Calculated properties

Within DFT-PBEsol, the (110) surface of Ta5VRe4 [P4/mmm] is found to have a work function Φ of 4.72 eV.
BaSiN₂ [#64] was studied in DFT-r2SCAN, where its incompressibility equals 103 GPa.
Within r²SCAN+D4, Zr₂CI₂ (0001) [#166] is found to have a work function Φ of 3.77 eV.
W₂OsN (0001) [#187] was studied in DFT-r2SCAN, where its work function Φ equals 5.76 eV.
Within DFT-HSE06, Cs₂AuIn₃Te₆ [#15] is found to have a calculated VBM–CBM gap of 1.70 eV.
Within DFT-r2SCAN, PdAu2Be3 [Cmcm] is found to have a theoretical density of 11.95 g/cm3, an E_coh of 4.00 eV atom⁻¹ and an electronic density of states at the Fermi level N(EF) of 0.208 per eV per atom.
Within an optimally tuned hybrid (PBE-based, with a spin-orbit correction), Zn₂GeS₄ [#121] is found to have a calculated Eg^dir − Eg (optimally tuned hybrid) of 0.00 eV.
CuBe₂AlTe₄ [#121] was studied in a fit to the RPA's screening (on r²SCAN's bands), where its screening wave vector equals 1.20 Å⁻¹.
Within r²SCAN+rVV10, Cs₂LiAlCl₆ [#164] is found to have a calculated VBM–CBM gap of 5.50 eV.
Within DFT-PBEsol, Ti₂GaB₂ [#187] is found to have a net magnetic moment μ of 0.00 μB/atom.
Within r²SCAN+rVV10, from the optical spectrum, K₂Cu₃Se₃ [#36] is found to have a ħω_p (Drude) of 2.58 eV.
Within DFT-r2SCAN, BiNbO₄ (bismuth orthoniobate) [#15] is found to have a high-frequency dielectric constant ε∞ (r2SCAN) of 6.21.